First-principles data

amorphous SiO2 surface with an OH density of 4.1 nm⁻², reaction O-H* + O-Zr(NEtMe)3* → (O)2Zr(NEtMe)2* + HNEtMe (later ligand exchange; following O-H* + Zr(NEtMe)4 → O-Zr(NEtMe)3* + HNEtMe; the grafted Zr is bonded to one O of the surface), in-plane supercell area 1.45 nm² / ωB97M-V//r²SCAN+rVV10 (remark: r2SCAN+rVV10 missed its lab check on barriers; may be largely strain; one patch of a glass that a learned potential made) / forward activation energy: 0.29 eV / reverse reaction barrier relative to the adsorbed product state: 1.14 eV / energetic span δE, max(E_j − E_i) with state j after state i, desorption included: 0.78 eV
otherwise H-covered Si(001) with a (2×1) reconstruction, reaction SiH3* + H* → SiH2* + H2(g) (elimination from an adsorbed fragment; the group's H leaves with the other site's H) at the two atoms of one dimer (Si-SiH3 and Si-H), in-plane supercell area 2.36 nm² / ωB97M-V//r²SCAN+rVV10 (remark: not checked against measurements) / forward activation energy: 3.19 eV / energetic span δE, max(E_j − E_i) with state j after state i, desorption included: 3.19 eV